amorphous Ga-Zn oxide (Ga:Zn = 1:5), Zn atom (bonded to 4 O at 1.93 to 2.03 Å) (the higher in coupling of 2 such), defect-free, quenched sample 3
functional: r2SCAN with semicore states
remark: such values missed their lab check; a learned potential made the glass
nuclear quadrupole coupling constant C_Q of ⁶⁷Zn: 21.3 MHz

a-Ga-Zn-O (cation ratio Ga:Zn = 1:2), Zn atom (bonded to 4 O at 1.89 to 2.15 Å), quenched sample no. 7, free of defects
functional: r2SCAN with semicore states
remark: such values missed their lab check; a learned potential made the glass
nuclear quadrupole coupling constant C_Q of ⁶⁷Zn: 28.2 MHz

a-In-Zn-O (cation ratio In:Zn = 1:5), Zn atom (neighbours O at 1.88, 1.89 and 1.89 Å; nearest metal Zn at 2.74 Å; 2.58 Å from the defect) at an O vacancy (charge +2; the missing O was bonded to 2 In and 2 Zn; nearest metals Zn at 2.0 Å, In at 2.4 Å, Zn at 2.6 Å, In at 2.9 Å and Zn at 3.3 Å)
functional: LAK on r2SCAN geometries
remark: such values missed their lab check; a learned potential made the glass
nuclear quadrupole coupling constant C_Q of ⁶⁷Zn: 54.7 MHz
electric field gradient asymmetry parameter: 0.11